Simulation summary

formula  system  functional  result
CH2C(O)CHC(CH2)O on Ru(0001) with 3.9 preadsorbed O atoms per nm²  surface cell area 1.02 nm²  rev-vdW-DF2  net Bader charge of the adsorbate -0.99 e; work-function difference between the surface with and without the adsorbate -0.23 eV; ω_max of the adsorbate (harmonic) 3105 1/cm
SiH3(NMe2) adsorbed on bare TiN(100)  coverage 0.86 per nm², intact  r²SCAN+rVV10  net Bader charge of the adsorbate 0.10 e; ΔΦ_ads -0.04 eV